crystal	space group	functional	modulus of rigidity (G) [GPa]	tensile modulus [GPa]
W₂AlB₄	Immm, #71	DFT (r2SCAN)	165	418
Rb2Mo3O10	Pnma	r²SCAN+U+rVV10	25	60